{"formula": "MoHOCl3(ads) → MoOCl3(ads) + H(ads) on the Mo(110) surface", "xc": "optB88-vdW//rev-vdW-DF2", "remark": "the same calculation in rev-vdW-DF2 missed its lab check; only an estimate, as no saddle converged", "energy barrier for the surface reaction from the adsorbed initial state [eV]": 0.39}
{"formula": "scission of surface-bound Ru(CH2CHCH2)(CH2CHCH) into surface-bound Ru(CH2CHCH2) and CH2CHCH on Ru(0001)", "xc": "rev-vdW-DF2", "remark": "this method missed its lab check", "energy barrier for the surface reaction from the adsorbed initial state [eV]": 0.51}
{"formula": "reaction Rh(CH3C(O)CHC(CH2)O)(cod)* → Rh(cod)* + CH3C(O)CHC(CH2)O* on Rh(111)", "case": "cod: 1,5-cyclooctadiene", "xc": "optB88-vdW//rev-vdW-DF2", "remark": "the same calculation in rev-vdW-DF2 missed its lab check", "energy barrier for the surface reaction from the adsorbed initial state [eV]": 0.32}
{"formula": "NH2N(ads) → NH2(ads) + N(ads) on the Ir(211) surface", "xc": "RPBE//rev-vdW-DF2", "energy barrier for the surface reaction from the adsorbed initial state [eV]": 0.70}
{"formula": "cleavage of chain-like *C6 into *CCCC and *C2 on the Al-terminated (110) facet of Al3Ta", "case": "chain-C6: a chain of bare carbon atoms", "xc": "RPBE//rev-vdW-DF2", "energy barrier for the surface reaction from the adsorbed initial state [eV]": 1.42}
{"formula": "dissociation of adsorbed Ti(CH2)Cl3 into adsorbed TiCl3 and CH2 on the Si-terminated C54 TiSi2(111) surface", "xc": "r2SCAN+rVV10//rev-vdW-DF2", "remark": "the same calculation in rev-vdW-DF2 missed its lab check", "energy barrier for the surface reaction from the adsorbed initial state [eV]": 0.28}